Simulation summary

| Compound | Symmetry | Case | Theory | Remark | Result |
|---|---|---|---|---|---|
| bare Ru(0001) | - | Cl atom (in Cl3W; bonded to W, and to Ru of the surface; one of 2 alike) of reacted WCl5 (split into Cl3W (on Ru) and 2 × Cl (on Ru)), coverage 0.99 per nm² | PBEsol ΔSCF on r2SCAN+rVV10 geometries | not checked against measurements; other products may be lower | Cl 2p3/2 core-electron binding energy shift (ΔCEBE) relative to Cl bound to H in an isolated HCl molecule once the adsorbate-free substrate's work function is added -3.50 eV |
| methylated amorphous SiO2 (a model of SiOCH), with 2.8 Si-CH3 and 1.4 OH per nm², carrying the product of O-H* + Ru(EtCp)2 → O-Ru(EtCp)* + EtCpH | - | reaction Ru(EtCp)* + H2 → RuH(EtCp)* + H* (with that H on an atom that held the fragment), 1.45 nm² surface unit cell | r2SCAN+rVV10 | one patch of a glass that a learned potential made; the precursor's own reaction is doubtful; the slab may have a lower form | Bader net atomic charge of the reacting O at the saddle point -1.46 e; Bader net atomic charge of the reacting Ru at the saddle point 0.69 e |
| T-phase (P42/nmc) ZrO2 (001) film with 2 layers of metal ions and vacuum on both sides | - | indexed with a = 3.6 Å, b = 3.6 Å, c = 5.2 Å, slab cell relaxed in plane, per-area values normalized to the as-cut area, no adsorbates | one-shot HSE06 on r2SCAN+rVV10 orbitals and geometries | not checked against measurements; the k-mesh can miss a band edge | ionization energy averaged over both surfaces 9.37 eV; electron affinity χ (two-surface average) 3.03 eV; calculated band-gap energy (counting any surface states) 6.34 eV |
| pair of neutral Zn and Cs atoms in vacuum | - | zero of energy at infinitely separated atoms, lowest electronic state obtained | scalar-relativistic r2SCAN | not checked against measurements | interaction energy ΔE_int at 2.2 Å 3.017 eV; interaction energy ΔE_int at 2.4 Å 1.779 eV; interaction energy ΔE_int at 2.6 Å 1.070 eV; interaction energy ΔE_int at 2.8 Å 0.676 eV; interaction energy ΔE_int at 3 Å 0.405 eV; interaction energy ΔE_int at 3.25 Å 0.127 eV |
| m-HfO2(001) with 7.6 bridging OH nm⁻², after F substitution of 0.9 OH nm⁻² | - | reaction OH(surface) + HF(g) → F(surface) + H2O(g), surface unit cell of 1.05 nm² | rev-vdW-DF2//r2SCAN+rVV10 | not checked against measurements | coverage-averaged reaction energy, 0 → this coverage -0.43 eV |
| amorphous SiN:H network in which H makes up 20% of the atoms (Si44N62H26 cell) | - | one Ne atom, bottleneck in one glass cell, ring composition 6 Si + 6 N, center-to-nearest-atom distance 1.66 Å in the unperturbed host, shortest contact r(Ne···H) = 1.96 Å | r2SCAN on r2SCAN+rVV10 geometries | not checked against measurements; the glass is a bond-switching model | permeation activation energy EP (maximum along the most favorable pathway through the glass, measured from the free gas) 1.86 eV; diffusion barrier (highest point on the lowest-barrier path through the glass, relative to the lowest-energy site) 1.76 eV |
| dissociation of adsorbed SiH2Cl2 into adsorbed SiHCl2 and H on Ni/Si-terminated NiSi(111) at a preadsorbed Si coverage of 2.6 nm⁻² | - | 1.16 nm² surface supercell | r2SCAN+rVV10//rev-vdW-DF2 | the same calculation in rev-vdW-DF2 missed its lab check on clean surfaces' barriers; it binds differently on the clean surface | ΔEa,app (covered − clean), with gas-phase reference states 0.16 eV |
| the reaction MoO2(acac)2(g) + 1/3 (CH3)2NNH2(g) → Mo(s) + 1/3 CH3NCH2(g) + 11/3 CH3CHO(g) + 1/3 HCN(g) + 7/3 CO(g) | - | acac: acetylacetonate | ωB97M(2) with measured sublimation enthalpies | the same calculation in ωB97M-V missed its lab check | heat of reaction at 298 K (ΔH) 4.48 eV |
| gaseous SCl | - | name: sulfur monochloride | binary-encounter-Bethe (BEB) theory on Hartree-Fock orbitals with an ωB97M-V threshold | not checked against measurements | ionization rate constant Kiz for Maxwellian electrons at Te = 2 eV 1.8e-16 m³/s; ionization rate constant Kiz for Maxwellian electrons at Te = 3 eV 1.5e-15 m³/s; ionization rate constant Kiz for Maxwellian electrons at Te = 5 eV 9.5e-15 m³/s; ionization rate constant Kiz for Maxwellian electrons at Te = 10 eV 4.8e-14 m³/s |
| bare (0001) surface of α-Al2O3 | - | ordered monolayer of the phosphonic acid C12H27O3P (R-PO(OH)2 → RPO3H* + H*, R = dodecyl, H* on a surface anion) | BEEF-vdW on rev-vdW-DF2 geometries | not checked against measurements; a small difference, which magnifies errors; at one density or more, protons moved, so the layer isn't quite the equation's product; at one density or more, includes a rearrangement of the surface | energy change per molecule added on taking the packing density from 2.56 to 3.41 per nm² (negative if energy is released) -2.3 eV; energy change per molecule added on taking the packing density from 3.41 to 5.11 per nm² (negative if energy is released) -1.9 eV |
| HiPr-amd adsorbed on Co/Si-terminated CoSi(100) | - | HiPr-amd: N,N'-diisopropylacetamidine | detailed balance with unit sticking on optB88-vdW//rev-vdW-DF2 | the same calculation in rev-vdW-DF2 missed its lab check on binding energies | log10 of the rate constant for desorption in s⁻¹ at 200 °C -0.3; log10 of the rate constant for desorption in s⁻¹ at 300 °C 3.3; log10 of the rate constant for desorption in s⁻¹ at 400 °C 5.8 |
| amorphous InGaZnO4 (cooled at 3 K/ps) | - | O atom (bonded to 1 In and 1 Ga; 3.94 Å from the defect) at interstitial H (charge -1; as a hydroxyl; nearest metals Zn at 2.5 Å, Ga at 2.7 Å, Ga at 2.8 Å, Zn at 2.8 Å and In at 2.9 Å) | LAK on r2SCAN geometries | such values missed their lab check; a learned potential made the glass; metals trap two of the electrons, and in HSE06 such forms are almost never as stable as charge +1; the sign means little, as η is near 1 | NQCC C_Q for ¹⁷O 4.73 MHz |
| wurtzite GaN | P63mc | Li on Ga's site next to interstitial Li, charge -1, Cs symmetry, local vibrational mode: the 2nd highest of 9 found about its light atoms, mainly a stretch of N-Li | RPBE at r2SCAN's lattice | further local modes may be missing; may lie within the host's longitudinal optical band | ω_harm 761 cm-1 |
| H_i defect in amorphous In-Ga-Zn oxide, cation ratio In:Ga:Zn = 3:2:1 | - | mean of the samples | DD-PBE0 | a learned potential made the glass; the activation energy is too high, to judge by measurements | percolation threshold energy for long-range hopping above the most stable site, charge state +1 1.26 eV |
| hexagonal dipalladium silicide | - | r2SCAN-optimized geometry | PBEsol | - | average Fermi velocity 7.23 ×10⁵ m/s |
| gaseous Ti(OH)⁻ | - | triplet, anion of: hydroxotitanium | PBE0-D3(BJ)//ωB97X-D3(BJ) | the singlet is spin-contaminated, so the true gap is probably about twice this | singlet energy relative to the triplet (without ZPE) 0.39 eV |